Simulation summary

Pb₃Sn₂Se₄S [Cm]; r²SCAN; energy of mixing from Pb3Sn2S5 and Pb3Sn2Se5 in the C2/m structure: 2.232 meV/atom